[HSE06 ΔSCF on r²SCAN geometries] amorphous indium-gallium oxide (1:1 In:Ga), metal atom (of those within 4 Å) whose 1s level changes most at an O vacancy (charge +2) (remark: not checked against measurements; a learned potential made the glass; some sites include a lasting rearrangement of the glass): Ga 2p XPS BE shift variability between sites where the probed atom is Ga (1 SD, n = 6) = 0.51 eV, In 3d XPS BE shift variability between sites where the probed atom is In (1 SD, n = 10) = 0.56 eV
[LAK ΔSCF on r²SCAN geometries] amorphous In-Ga-Zn oxide (In:Ga:Zn = 2:1:1), nearest metal to an H on metal at an O vacancy holding one H (charge +1) (remark: not checked against measurements; a learned potential made the glass): Ga 2p XPS BE shift variability between sites where the probed atom is Ga (1 SD, n = 7) = 0.23 eV
[r²SCAN ΔSCF] a-InGaZnO4 obtained at a quenching rate of 270 K ps⁻¹, nearest metal to an H on metal at an O vacancy holding one H (charge +1) (remark: not checked against measurements; a learned potential made the glass; some sites include a lasting rearrangement of the glass): Ga 2p XPS BE shift variability between sites where the probed atom is Ga (1 SD, n = 14) = 0.39 eV, Zn 2p XPS BE shift variability between sites where the probed atom is Zn (1 SD, n = 8) = 0.37 eV
[LAK ΔSCF on r²SCAN geometries] a-In–Ga–Zn–O with cation ratio In:Ga:Zn = 1:3:2, nearest metal to an H on metal at interstitial H (charge -1) (remark: not checked against measurements; a learned potential made the glass; some sites include a lasting rearrangement of the glass; most sites probably have a lower form): Ga 2p XPS BE shift variability between sites where the probed atom is Ga (1 SD, n = 6) = 0.29 eV, In 3d XPS BE shift variability between sites where the probed atom is In (1 SD, n = 4) = 0.37 eV
[LAK ΔSCF on r²SCAN geometries] amorphous gallium-zinc oxide (1:2 Ga:Zn), metal with a share of the trapped electrons at interstitial H (charge -1; with two electrons trapped on metals) (remark: not checked against measurements; a learned potential made the glass; some sites may ionize in a larger cell; some sites include a lasting rearrangement of the glass; most sites are probably less stable than at charge +1): Ga 2p XPS BE shift variability between sites where the probed atom is Ga (1 SD, n = 5) = 0.25 eV, Zn 2p XPS BE shift variability between sites where the probed atom is Zn (1 SD, n = 9) = 0.27 eV
[HSE06 ΔSCF on r²SCAN geometries] a-In–Ga–Zn–O with cation ratio In:Ga:Zn = 1:4:1, metal atom (of those within 4 Å) whose 1s level changes most at interstitial H (charge +1) (remark: not checked against measurements; a learned potential made the glass; some sites include a lasting rearrangement of the glass): Ga 2p XPS BE shift variability between sites where the probed atom is Ga (1 SD, n = 7) = 0.20 eV
[HSE06 ΔSCF on r²SCAN geometries] a-In–Ga–Zn–O with cation ratio In:Ga:Zn = 1:2:1, metal atom (of those within 4 Å) whose 1s level changes most at an O vacancy (charge +2) (remark: not checked against measurements; a learned potential made the glass; some sites include a lasting rearrangement of the glass): Ga 2p XPS BE shift variability between sites where the probed atom is Ga (1 SD, n = 7) = 0.35 eV, In 3d XPS BE shift variability between sites where the probed atom is In (1 SD, n = 4) = 0.44 eV, Zn 2p XPS BE shift variability between sites where the probed atom is Zn (1 SD, n = 5) = 0.48 eV
[r²SCAN ΔSCF] a-In–Ga–Zn–O with cation ratio In:Ga:Zn = 2:1:2, metal with a share of the trapped electrons at an O vacancy holding one H (charge -1; with two electrons trapped on metals) (remark: not checked against measurements; a learned potential made the glass; most sites may ionize in a larger cell; some sites aren't minima in HSE06; some sites include a lasting rearrangement of the glass; most sites are probably less stable than at charge +1): Ga 2p XPS BE shift variability between sites where the probed atom is Ga (1 SD, n = 5) = 0.11 eV
[HSE06 ΔSCF on r²SCAN geometries] amorphous indium-gallium oxide (3:1 In:Ga), metal atom (of those within 4 Å) whose 1s level changes most at an O vacancy (charge +2) (remark: not checked against measurements; a learned potential made the glass; some sites include a lasting rearrangement of the glass): Ga 2p XPS BE shift variability between sites where the probed atom is Ga (1 SD, n = 4) = 0.49 eV, In 3d XPS BE shift variability between sites where the probed atom is In (1 SD, n = 12) = 0.27 eV
[LAK ΔSCF on r²SCAN geometries] amorphous In-Ga-Zn oxide (In:Ga:Zn = 1:1:2), nearest metal to an H on metal at an O vacancy holding one H (charge +1) (remark: not checked against measurements; a learned potential made the glass; some sites include a lasting rearrangement of the glass): Ga 2p XPS BE shift variability between sites where the probed atom is Ga (1 SD, n = 5) = 0.22 eV, Zn 2p XPS BE shift variability between sites where the probed atom is Zn (1 SD, n = 9) = 0.26 eV
[LAK ΔSCF on r²SCAN geometries] Ga2O3 in the amorphous state, nearest metal to an H on metal at interstitial H (charge -1) (remark: not checked against measurements; a learned potential made the glass; some sites aren't minima in HSE06; some sites include a lasting rearrangement of the glass; most sites probably have a lower form): Ga 2p XPS BE shift variability between sites where the probed atom is Ga (1 SD, n = 16) = 0.26 eV
[LAK ΔSCF on r²SCAN geometries] amorphous gallium-zinc oxide (1:1 Ga:Zn), metal with a share of the trapped electrons at interstitial H (charge -1; with two electrons trapped on metals) (remark: not checked against measurements; a learned potential made the glass; some sites may ionize in a larger cell; most sites include a lasting rearrangement of the glass; most sites are probably less stable than at charge +1): Ga 2p XPS BE shift variability between sites where the probed atom is Ga (1 SD, n = 6) = 0.33 eV, Zn 2p XPS BE shift variability between sites where the probed atom is Zn (1 SD, n = 10) = 0.40 eV